First-principles data

Q: What does PBEsol on r2SCAN geometries give for dissolved Hf in cubic Ni1 Si2 in Fm-3m, no. 225 (Δμi ≤ 0 and vacancy E_f ≥ 0 as the only bounds on the rich limits, no limits from other compounds) (remark: the same calculation in r2SCAN missed its lab check; this route is in doubt)?
A: The equilibrium Ea for Ni-vacancy-assisted diffusion from the ground-state site, Ni-rich is 7.59 eV and the activation energy for Ni-vacancy-mediated diffusion at equilibrium under Si-rich conditions, referenced to the most stable site is 4.20 eV.

Q: What does RPBE on r2SCAN geometries give for dissolved Au in trigonal Al3 Ni2 in P-3m1, no. 164 (Δμi ≤ 0 and vacancy E_f ≥ 0 as the only bounds on the rich limits, no limits from other compounds) (remark: the same calculation in r2SCAN missed its lab check; this route is in doubt)?
A: The equilibrium Ea for Ni-vacancy-assisted diffusion from the ground-state site, Ni-rich is 5.06 eV, the activation energy for Al-vacancy-mediated diffusion at equilibrium under Ni-rich conditions, referenced to the most stable site is 2.49 eV, the activation energy for Ni-vacancy-mediated diffusion at equilibrium under Al-rich conditions, referenced to the most stable site is 2.85 eV and the equilibrium Ea for Al-vacancy-assisted diffusion from the ground-state site, Al-rich is 5.25 eV.